DFT results

a C vacancy near the interface of SiO2 on 4H-SiC(11-20), 0.7 Å into the 4H-SiC from interface 1, at a site bonded to 4 Si by HISS (remark: one site in one model; shallow levels aren't counted; the defect moves or rebonds away from this site; includes a wider rearrangement of the stack) => q(E_F = E_VBM), 4H-SiC 2 e, stable charge state at the CBM of 4H-SiC -2 e